## Mg<sub>2</sub>Sc<sub>6</sub>O [Fm-3m]
SCAN+rVV10 results
volume per atom: 20.8 A^3/atom